Calculated properties

Compound & Symmetry & System & Theory & Result & experiment \\
\hline
Hf$_3$Fe$_2$IrSb$_3$ & Imm2, No. 44 & - & DFT (PBE) & largest atom-resolved magnetic moment 1.01 Bohr magnetons; magnetization 0.13 T; absolute spin polarisation at the Fermi level 88 %; ferromagnetic stabilization energy relative to the lowest competing magnetic order 23 meV per magnetic atom & - \\
Ca$_2$PdCuAs$_2$ & P$\bar{6}$m2, No. 187 & no spin & r2SCAN meta-GGA & shear modulus 35 GPa; Young modulus 90 GPa & - \\
alpha-germanium telluride & R3m, No. 160 & - & r²SCAN+D4 & crystal density 5.94 g/cm^3; E$_{hull}$ (compound itself excluded from the hull) 20 meV per atom & density = 6.19 g/cm³ (rhombohedral) \\
AsIO$_6$ & R$\bar{3}$, No. 148 & - & r²SCAN+rVV10 & heat of formation -0.58 eV/atom & - \\
Ca2Pd9B6 & P6/mmm & - & r2SCAN meta-GGA & net magnetization 0.00 μB/atom & - \\
SnSb2Te4 & R-3m & - & vdW-DF3-opt2 & crystal density 6.41 g/cm^3; E$_{hull}$ (compound itself excluded from the hull) -1 meV per atom & density = 6.493 g/cm³ (trigonal, calculated from lattice parameters) \\
Ag$_2$RuTaO$_6$ & C2/c, No. 15 & - & r2SCAN meta-GGA & mean atomic volume 13.4 Å^3/atom & - \\
SrP$_4$O$_{11}$ & C2, No. 5 & - & r2SCAN meta-GGA & mean atomic volume 14.9 Å^3/atom & - \\
RbLiOs2O6 & P63/mcm & - & r2SCAN meta-GGA & calculated lowest direct bandgap 1.50 eV & - \\
TlInBr2 & Amm2 & - & r2SCAN meta-GGA & heat of formation -0.87 eV/atom & - \\
SrPt$_3$B & Fd$\bar{3}$m, No. 227 & no spin & r2SCAN meta-GGA & heat of formation -0.41 eV/atom & - \\
KMg2Fe3S7 & R3m & - & r2SCAN meta-GGA & net magnetization 0.00 μB/atom & - \\
LiBH$_4$ (lithium borohydride) & P6$_3$mc, No. 186 & - & HSE06 hybrid DFT & calculated bandgap energy 7.44 eV & - \\
LuRhGe$_2$ & Pnma, No. 62 & - & r2SCAN meta-GGA & net magnetization 0.00 μB/atom & - \\
Sr$_2$CoO$_4$ & C2/m, No. 12 & - & r²SCAN+U & largest atom-resolved magnetic moment 2.97 Bohr magnetons; magnetization 0.00 T; ferromagnetic stabilization energy relative to the lowest competing magnetic order -30.3 meV per magnetic atom & - \\
KSc$_2$InTe$_4$ & C2/m, No. 12 & - & r²SCAN+rVV10 & crystal density 5.03 g/cm^3; cohesive energy (E$_{coh}$) 3.97 eV/atom & - \\
LiCuCr$_2$O$_6$ & R3, No. 146 & - & r2SCAN meta-GGA & largest atom-resolved magnetic moment 1.51 Bohr magnetons; magnetization 0.25 T; absolute spin polarisation at the Fermi level 100 % & - \\
CaMnF$_4$ & Cmc2$_1$, No. 36 & - & DFT (PBE) & mean atomic volume 14.4 Å^3/atom & - \\
UReC$_2$ & Pnma, No. 62 & - & r2SCAN meta-GGA & net magnetization 0.28 μB/atom & - \\
cotunnite-type barium iodide & - & - & r2SCAN meta-GGA & calculated lowest direct bandgap 3.85 eV & - \\
Fe$_3$RuSi$_4$ & R3, No. 146 & - & r2SCAN meta-GGA & largest atom-resolved magnetic moment 1.55 Bohr magnetons; magnetization 0.51 T; absolute spin polarisation at the Fermi level 81 %; ferromagnetic stabilization energy relative to the lowest competing magnetic order 8 meV per magnetic atom & - \\
half-Heusler TaIrGe & - & - & DFT (PBE) & crystal density 13.56 g/cm^3; E$_{hull}$ (compound itself excluded from the hull) -150 meV per atom; cohesive energy (E$_{coh}$) 7.00 eV/atom & - \\
TlMn$_2$F$_6$ & I$\bar{4}$m2, No. 119 & - & r²SCAN+U & net magnetization 1.00 μB/atom & - \\
CaB$_2$O$_4$ (calcium metaborate) & Pbcn, No. 60 & no spin & r²SCAN+rVV10 & heat of formation -2.95 eV/atom & CaB2O4 (Pbcn): formation enthalpy = -2027.1 kJ/mol (298 K) \\
WNi$_2$Ir & Pmn2$_1$, No. 31 & - & r2SCAN meta-GGA & net magnetization 0.00 μB/atom & - \\
Li$_4$SnS$_4$ (lithium orthothiostannate) & C2/c, No. 15 & - & r2SCAN meta-GGA & mean atomic volume 19.2 Å^3/atom & - \\
Cs$_7$Ni$_2$F$_{11}$ & Cmmm, No. 65 & - & r²SCAN+U & crystal density 4.84 g/cm^3; E$_{hull}$ (compound itself excluded from the hull) 57 meV per atom & - \\
anti-Ruddlesden-Popper Ca$_4$Sb$_2$O & I4/mmm, No. 139 & - & diffusion Monte Carlo on cohesion (with LDA's fixed nodes) & E$_{coh}$ (DMC) 3.95 eV/atom & - \\
rutile-type ytterbium(II) bromide & - & - & r2SCAN meta-GGA & heat of formation -2.18 eV/atom & - \\
Be$_{16}$C$_3$N$_7$ & R$\bar{3}$m, No. 166 & - & r2SCAN meta-GGA & heat of formation -0.83 eV/atom & - \\
Li$_2$CrO$_3$ & P2$_1$/m, No. 11 & - & r²SCAN+U & crystal density 3.19 g/cm^3; E$_{hull}$ (compound itself excluded from the hull) 16 meV per atom & - \\
BeWN$_2$ & Pnnm, No. 58 & - & r²SCANh & calculated bandgap energy 1.90 eV & - \\